First-principles data

ScRuCuSn in F-43m was studied in PET-OMat-S (machine-learned potential), where its formation energy per atom equals -0.32 eV/atom.